Simulation summary

Crystal; Case; Functional; Remark; Result
wurtzite Al0.75Sc0.25N with Zr on 6.25% of the cation sites and compensating vacancies on 2.08% of the cation sites; stress-free, one quasi-random Al32Sc12Zr3N48 cell, single domain; DFT (LDA); not checked against measurements; "piezoelectric tensor component e33 3.00 C/m2; piezoelectric tensor component e31 -0.75 C/m2; piezoelectric tensor component e15 -0.24 C/m2; e31,f -2.75 C/m2"
amorphous 2:1:1 indium-gallium-zinc oxide; "Zn atom (bonded to 3 O; to 4 O without the defect; 1.62 Å from the defect) at an O vacancy (charge 0; the missing O was bonded to 1 Ga and 2 Zn; nearest metals Ga at 1.6 Å, Zn at 1.6 Å, Zn at 2.8 Å, Zn at 3.0 Å and Zn at 3.3 Å)"; HSE06 on r2SCAN geometries; "such values missed their lab check; a learned potential made the glass"; ⁶⁷Zn quadrupole coupling C_Q (eQV_zz/h) 17.2 MHz